DFT results

| Formula | Symmetry | Functional | Result |
|---|---|---|---|
| Mn5WHf4 | P4/mmm | PBEsol | theoretical bandgap 0.00 eV |
| Zr3NiGe2Si2 | Pmm2 | r2SCAN | enthalpy of formation -0.50 eV/atom |